r²SCANh run on cubic In24Al7SbP32 (space group P-43m) finished: calculated band gap including spin-orbit coupling = 0.94 eV, theoretical density = 4.30 g/cm3, decomposition energy ΔE_d (compound minus competing phases) = 39 meV atom⁻¹
r²SCANh run on tetragonal Zn16ZrSi7O32 (space group I-4) finished: calculated band gap including spin-orbit coupling = 4.31 eV, theoretical density = 4.76 g/cm3, decomposition energy ΔE_d (compound minus competing phases) = 46 meV atom⁻¹
HSE06 run on cubic PdSi64 (space group P-43m) finished: calculated band gap including spin-orbit coupling = 1.10 eV
HSE06 run on Ca7HgHf12O32 (space group Cm) finished: calculated band gap including spin-orbit coupling = 4.67 eV